DFT results

In5CN4 in I4/m
functional: GAM
DOS within ~0.2 eV of E<sub>F</sub>: 0.510 states/eV per atom

MoWCoNi<sub>2</sub>Si<sub>4</sub> in C2, #5, C2 order with 0% unlike pairs
functional: HSE06 hybrid DFT
DOS within ~0.4 eV of E<sub>F</sub>: 0.321 states/eV per atom